DFT results

NaPdPSe4 in I4/mcm, tetragonal, -1.5% biaxial strain in the (100) plane, other dimensions held | PET-OMAD-S (machine-learned potential) | energy relative to the unstrained structure 2.725 meV per atom | avg. in-plane stress (+ = tension) -1.192 GPa
InGa2AsSb2 in Cm, monoclinic, +2.4% uniaxial strain along [100] | MACE-MPA-0+D3(BJ) (machine-learned potential) | energy relative to the unstrained structure 3.901 meV per atom | uniaxial stress (tension positive) 1.811 GPa
SnSi3C2Ge2 in Pm, monoclinic, +1.6% biaxial strain in the (010) plane | SevenNet-0 (machine-learned potential) | energy relative to the unstrained structure 4.442 meV per atom | avg. in-plane stress (+ = tension) 2.648 GPa
In6Te2Se3S in Cm, monoclinic, -3% biaxial strain in the (010) plane | PBE+D3(BJ) | energy relative to the unstrained structure 9.508 meV per atom | avg. in-plane stress (+ = tension) -1.692 GPa
Sc2AlN3 in I4/mmm, tetragonal, +1% uniaxial strain along [110] | r²SCAN | energy relative to the unstrained structure 1.052 meV per atom | uniaxial stress (tension positive) 3.215 GPa
BiSb3Se6 in R3m, rhombohedral, +1.5% shear strain between [1-100] and [0001] | PBE+D3(BJ) | energy relative to the unstrained structure 0.591 meV per atom | tangential stress 0.480 GPa
Pb3CdS4 in R-3m, rhombohedral, +3% biaxial strain in the (0001) plane | SevenNet-0 (machine-learned potential) | energy relative to the unstrained structure 9.773 meV per atom | avg. in-plane stress (+ = tension) 2.019 GPa
PdNi in R-3m, rhombohedral, -0.75% biaxial strain in the (0001) plane | SevenNet-0 (machine-learned potential) | energy relative to the unstrained structure 1.314 meV per atom | avg. in-plane stress (+ = tension) -2.141 GPa
LaHg2 in P6/mmm, hexagonal, -2% biaxial strain in the (0001) plane | r²SCAN (remark: doubtful) | energy relative to the unstrained structure 8.827 meV per atom
zincblende CdTe, +1% biaxial strain in the (110) plane | PET-OMAD-S (machine-learned potential) | energy relative to the unstrained structure 1.430 meV per atom | avg. in-plane stress (+ = tension) 0.668 GPa
Ti3InN in Pm-3m, +1.5% uniaxial strain along [110] | vdW-DF-cx | energy relative to the unstrained structure 0.205 meV per atom | uniaxial stress (tension positive) 0.824 GPa
AlSc3O6 in R3, rhombohedral, -1.5% uniaxial strain along [0001] | PET-MAD-S 1.6 (machine-learned potential) | energy relative to the unstrained structure 1.701 meV per atom | uniaxial stress (tension positive) -3.395 GPa
TiCu in P-6m2, hexagonal, -2.4% biaxial strain in the (0001) plane | EAM (force field) (remark: doubtful: it relaxed to a cell whose proportions differ from the given one's by over 8%) | energy relative to the unstrained structure 11.66 meV per atom | avg. in-plane stress (+ = tension) -5.440 GPa
Hg4ZnSe5 in R3m, rhombohedral, +0.5% biaxial strain in the (0001) plane | Stillinger-Weber (force field) | energy relative to the unstrained structure 0.394 meV per atom | avg. in-plane stress (+ = tension) 0.469 GPa
HfZr3O8 in I-42m, tetragonal, -0.8% biaxial strain in the (110) plane | GGA-PBE | energy relative to the unstrained structure 1.293 meV per atom | avg. in-plane stress (+ = tension) -2.046 GPa
YScNb2O8 in P1, triclinic, -1.5% uniaxial strain along [010], other dimensions held | MACE-MPA-0 (machine-learned potential) | energy relative to the unstrained structure 2.271 meV per atom | uniaxial stress (tension positive) -4.067 GPa
Hg2SeTe in P3m1, trigonal, +2.4% uniaxial strain along [11-20], other dimensions held | Stillinger-Weber (force field) | energy relative to the unstrained structure 3.753 meV per atom | uniaxial stress (tension positive) 1.620 GPa
LaYO3 in P-3m1, trigonal, +3% biaxial strain in the (0001) plane | PET-OMat-S (machine-learned potential) | energy relative to the unstrained structure 18.19 meV per atom | avg. in-plane stress (+ = tension) 6.165 GPa
Cu4Al3 in C2/m, monoclinic, -1% biaxial strain in the (001) plane | EAM (force field) | energy relative to the unstrained structure 1.223 meV per atom | avg. in-plane stress (+ = tension) -1.550 GPa
Hf3Ta3BC5 in Cm, -1.6% biaxial strain in the (001) plane | PET-OMat-S (machine-learned potential) | energy relative to the unstrained structure 11.04 meV per atom | avg. in-plane stress (+ = tension) -9.403 GPa
In4GaAl2P7 in R3m, rhombohedral, +3% uniaxial strain along [11-20] | GFN1-xTB (tight binding) | energy relative to the unstrained structure 5.089 meV per atom | uniaxial stress (tension positive) 2.236 GPa
Ni2AsSb in P-6m2, +1.5% uniaxial strain along [11-20] | MACE-MPA-0 (machine-learned potential) | energy relative to the unstrained structure 1.367 meV per atom | uniaxial stress (tension positive) 1.825 GPa
Li4AlGa3O8 in P1, -1.2% biaxial strain in the (001) plane | GGA-PBEsol | energy relative to the unstrained structure 1.750 meV per atom | avg. in-plane stress (+ = tension) -1.915 GPa
EuNb2O6 in P4/mmm, -1% uniaxial strain along [001] | SevenNet-0 (machine-learned potential) | energy relative to the unstrained structure 1.283 meV per atom | uniaxial stress (tension positive) -2.940 GPa